Calculated properties

Task: estimate the r2SCAN meta-GGA result for orthorhombic BGa₃Mo₃ (Imm2, No. 44) (remark: doubtful: the cell and its end members may not have kept one structure).
Answer: energy of mixing from Mo3B4 and Mo3Ga4 in the Immm structure 246.2 meV/atom